Task: estimate the r2SCAN result for La2NiGa in P21/m.
Answer: avg. Bader vol. (La) 26.4 Å^3, avg. Bader vol. (Ni) 22.8 Å^3 and avg. Bader vol. (Ga) 26.6 Å^3

Q: What does r2SCAN+rVV10 give for KMgZnCl5 in C2/c, monoclinic?
A: The avg. Bader vol. (K) is 21.1 Å^3, the avg. Bader vol. (Mg) is 5.6 Å^3, the avg. Bader vol. (Zn) is 12.5 Å^3 and the avg. Bader vol. (Cl) is 32.0 Å^3.

Q: What does r2SCAN give for Pd6GaGe in I-42m, tetragonal?
A: The avg. Bader vol. (Pd) is 15.7 Å^3, the avg. Bader vol. (Ga) is 11.6 Å^3 and the avg. Bader vol. (Ge) is 12.7 Å^3.

Q: What does r2SCAN+rVV10 give for C4H6ClN3O5 in Pca21?
A: The avg. Bader vol. (C) is 7.8 Å^3, the avg. Bader vol. (H) is 3.4 Å^3, the avg. Bader vol. (O) is 16.8 Å^3, the avg. Bader vol. (N) is 14.4 Å^3 and the avg. Bader vol. (Cl) is 5.4 Å^3.

Task: estimate the r2SCAN+U result for MnSO4 in P-1.
Answer: avg. Bader vol. (Mn) 12.7 Å^3, avg. Bader vol. (S) 3.4 Å^3 and avg. Bader vol. (O) 15.4 Å^3

Task: estimate the r2SCAN result for fcc iridium.
Answer: avg. Bader vol. (Ir) 14.2 Å^3

Task: estimate the r2SCAN result for Sc2Rh12P7 in P-6, hexagonal.
Answer: avg. Bader vol. (Sc) 10.7 Å^3, avg. Bader vol. (Rh) 15.2 Å^3 and avg. Bader vol. (P) 13.1 Å^3

Q: What does r2SCAN+U give for ZnNiAu2O6 in C2/c, monoclinic?
A: The avg. Bader vol. (Zn) is 9.0 Å^3, the avg. Bader vol. (Ni) is 8.6 Å^3, the avg. Bader vol. (Au) is 15.9 Å^3 and the avg. Bader vol. (O) is 11.1 Å^3.

Q: What does r2SCAN give for HfMnSb2 in P-3m1, trigonal?
A: The avg. Bader vol. (Hf) is 16.1 Å^3, the avg. Bader vol. (Mn) is 13.7 Å^3 and the avg. Bader vol. (Sb) is 32.0 Å^3.

Q: What does r2SCAN give for PaGeO4Cl in C2/m?
A: The avg. Bader vol. (Pa) is 15.5 Å^3, the avg. Bader vol. (Ge) is 8.0 Å^3, the avg. Bader vol. (O) is 15.1 Å^3 and the avg. Bader vol. (Cl) is 28.4 Å^3.

Task: estimate the r2SCAN result for TiBe in Pm-3m, cubic.
Answer: avg. Bader vol. (Ti) 11.8 Å^3 and avg. Bader vol. (Be) 13.3 Å^3

Task: estimate the r2SCAN result for LaCo2Al9 in I4_1/amd, tetragonal.
Answer: avg. Bader vol. (La) 22.3 Å^3, avg. Bader vol. (Co) 26.3 Å^3 and avg. Bader vol. (Al) 12.9 Å^3